Calculated properties

Q: What does DFT (r2SCAN) give for Ir3PtGa4 (space group P4/mmm)?
A: The interband ε_2 at 0.5 eV is 37, the interband ε_2 at 0.75 eV is 39, the interband ε_2 at 1 eV is 28, the interband ε_2 at 1.25 eV is 17, the interband ε_2 at 1.5 eV is 16 and the interband ε_2 at 2 eV is 13.

Task: estimate the DFT (r2SCAN) result for SrY2Ga6 (space group No. 191).
Answer: interband ε_2 at 0.5 eV 29, interband ε_2 at 0.75 eV 17, interband ε_2 at 1 eV 18, interband ε_2 at 1.25 eV 14, interband ε_2 at 1.5 eV 15 and interband ε_2 at 2 eV 15

Q: What does DFT (r2SCAN) give for LaZn2In2 (space group No. 139)?
A: The interband ε_2 at 0.5 eV is 26, the interband ε_2 at 0.75 eV is 36, the interband ε_2 at 1 eV is 34, the interband ε_2 at 1.25 eV is 29, the interband ε_2 at 1.5 eV is 26 and the interband ε_2 at 2 eV is 25.

Task: estimate the DFT (r2SCAN) result for HfCo4Ag (space group F-43m).
Answer: interband ε_2 at 0.5 eV 67, interband ε_2 at 0.75 eV 75, interband ε_2 at 1 eV 63, interband ε_2 at 1.25 eV 27, interband ε_2 at 1.5 eV 35 and interband ε_2 at 2 eV 20

Q: What does DFT (r2SCAN) give for SrLaIn (space group P63/mmc)?
A: The interband ε_2 at 3 eV is 9.6 and the interband ε_2 at 5 eV is 7.7.

Q: What does DFT (r2SCAN) give for LaAgSbO (space group No. 129)?
A: The interband ε_2 at 3 eV is 9.3 and the interband ε_2 at 5 eV is 7.4.

Q: What does DFT (r2SCAN) give for RuRhPt (space group No. 59)?
A: The interband ε_2 at 0.5 eV is 292, the interband ε_2 at 0.75 eV is 137, the interband ε_2 at 1 eV is 88, the interband ε_2 at 1.25 eV is 69, the interband ε_2 at 1.5 eV is 56 and the interband ε_2 at 2 eV is 35.

Q: What does DFT (r2SCAN) give for SrAuAl4Ge2 (space group No. 166)?
A: The interband ε_2 at 3 eV is 17 and the interband ε_2 at 5 eV is 7.4.

Q: What does DFT (r2SCAN) give for Hf3NiAl3Ge2 (space group No. 189)?
A: The interband ε_2 at 0.5 eV is 46, the interband ε_2 at 0.75 eV is 36, the interband ε_2 at 1 eV is 31, the interband ε_2 at 1.25 eV is 28, the interband ε_2 at 1.5 eV is 25 and the interband ε_2 at 2 eV is 24.

Q: What does DFT (r2SCAN) give for Pt3Ge2Si2 (space group No. 12)?
A: The interband ε_2 at 0.5 eV is 43, the interband ε_2 at 0.75 eV is 30, the interband ε_2 at 1 eV is 29, the interband ε_2 at 1.25 eV is 24, the interband ε_2 at 1.5 eV is 21 and the interband ε_2 at 2 eV is 21.

Task: estimate the DFT (r2SCAN) result for CaRhSi2 (space group Cmcm).
Answer: interband ε_2 at 0.5 eV 43, interband ε_2 at 0.75 eV 26, interband ε_2 at 1 eV 19, interband ε_2 at 1.25 eV 19, interband ε_2 at 1.5 eV 16 and interband ε_2 at 2 eV 9.5

Q: What does DFT (r2SCAN) give for Pt3Ag (space group No. 65)?
A: The interband ε_2 at 3 eV is 10 and the interband ε_2 at 5 eV is 4.7.

Task: estimate the DFT (r2SCAN) result for NiRhIr2 (space group No. 119).
Answer: interband ε_2 at 0.5 eV 127, interband ε_2 at 0.75 eV 95, interband ε_2 at 1 eV 84, interband ε_2 at 1.25 eV 75, interband ε_2 at 1.5 eV 63 and interband ε_2 at 2 eV 41

Task: estimate the DFT (r2SCAN) result for YMg11 (space group No. 141).
Answer: interband ε_2 at 0.5 eV 123, interband ε_2 at 0.75 eV 87, interband ε_2 at 1 eV 84, interband ε_2 at 1.25 eV 62, interband ε_2 at 1.5 eV 42 and interband ε_2 at 2 eV 19

Task: estimate the DFT (r2SCAN) result for Sr2Pt3AuAs4 (space group No. 115).
Answer: interband ε_2 at 3 eV 7.5 and interband ε_2 at 5 eV 7.5

Q: What does DFT (r2SCAN) give for Ba3CaAu (space group No. 221)?
A: The interband ε_2 at 3 eV is 2.8 and the interband ε_2 at 5 eV is 3.6.